Simulation summary

We ran PBEsol ΔSCF on r²SCAN+rVV10 geometries on a surface Zn atom (bonded to 3 O, and to N of the adsorbate; 0.1 Å below the adsorbate-free surface's top heavy atom) beside the adsorbed product of the step SiH(NMe2)3 → SiH(NMe2)2* + NMe2* on pristine wurtzite ZnO(10-10) (θ = 0.75 nm⁻²) (remark: its lab check passed, but had no case like this; its calibration, in a metal, may not carry over; the product may have lower forms) and found that its Zn 2p3/2 binding energy (referenced to the vacuum level of the adsorbate-free surface, calibrated to one measured line) is 1027.05 eV.